Formula & Case & Functional & Remark & Result \\
\hline
Si(100)-(2×1), with one H on each dimer atom & etch step (*Si)2(*SiH)SnH + HCl(g) → (*Si)2SnHCl + *SiH2 (HCl breaking the Sn-Si dimer bond; Sn in place of the reacting Si atom), 1.18 nm² cell & transition-state theory on HSE06-D3(BJ)//r²SCAN+rVV10 & r2SCAN+rVV10 missed its lab check on barriers & log10 of the reaction rate per free site in s⁻¹ from the gas phase at 1 Torr and 25 °C -15.2; log10 of the reaction rate per free site in s⁻¹ from the gas phase at 1 Torr and 250 °C -7.3; log10 of the reaction rate per free site in s⁻¹ from the gas phase at 1 Torr and 600 °C -2.9; common logarithm of the rate coefficient in s⁻¹ for crossing the barrier from the adsorbed state at 25 °C -9.2; common logarithm of the rate coefficient in s⁻¹ for crossing the barrier from the adsorbed state at 250 °C -0.3 \\
otherwise H-saturated Si(110) & reaction SiHCl3(g) → SiHCl2* + Cl* (dissociative adsorption; SiHCl2 goes to the Ge atom and Cl to the Si atom) at two bonded surface atoms (bare Si and bare Ge), in-plane supercell area 1.25 nm² & transition-state theory on HSE06-D3(BJ)//r²SCAN+rVV10 & r2SCAN+rVV10 missed its lab check on barriers & log10 of the reaction rate per free site in s⁻¹ from the gas at 1 Torr and 400 °C 2.0; log10 of the reaction rate per free site in s⁻¹ from the gas at 1 Torr and 600 °C 1.8; log10 of the reaction rate per free site in s⁻¹ from the gas at 1 Torr and 800 °C 1.7; log10 of the reaction rate per free site in s⁻¹ from the gas at 1 Torr and 1000 °C 1.7; log10 of the rate coefficient in s⁻¹ for crossing the barrier out of the adsorbed state at 400 °C 9.5; log10 of the rate coefficient in s⁻¹ for crossing the barrier out of the adsorbed state at 600 °C 10.0 \\
otherwise clean GaN(10-10) & reaction NH3(g) + H* → NH2* + H2(g) (exchange with a surface group; the molecule's H atom bonds to the surface group's H atom, and the rest of the molecule stays on the surface) at a surface Ga atom, 1.32 nm² cell & transition-state theory on HSE06-D3(BJ)//r²SCAN+rVV10 & not checked against measurements & log10 of the reaction rate per free site in s⁻¹ from the gas at 1 Torr and 700 °C 2.1; log10 of the reaction rate per free site in s⁻¹ from the gas at 1 Torr and 900 °C 2.5; log10 of the reaction rate per free site in s⁻¹ from the gas at 1 Torr and 1100 °C 2.7; log10 of the rate coefficient in s⁻¹ for crossing the barrier out of the adsorbed state at 700 °C 4.7; log10 of the rate coefficient in s⁻¹ for crossing the barrier out of the adsorbed state at 900 °C 6.4; log10 of the rate coefficient in s⁻¹ for crossing the barrier out of the adsorbed state at 1100 °C 7.6 \\
clean Si(001)-(2×1) with a single substitutional P in the top layer, at the nearest equivalent site not directly bonded to the reaction site & reaction PH3(g) → PH2* + H* (dissociative adsorption) at the two atoms of one dimer (bare Si and bare Si), in-plane supercell area 2.36 nm² & transition-state theory on RPBE//r²SCAN+rVV10 & r2SCAN+rVV10 missed its lab check on barriers & log10 of the reaction rate per free site in s⁻¹ from the gas at 1 Torr and 600 °C 2.3; log10 of the reaction rate per free site in s⁻¹ from the gas at 1 Torr and 800 °C 2.4; log10 of the reaction rate per free site in s⁻¹ from the gas at 1 Torr and 1000 °C 2.4 \\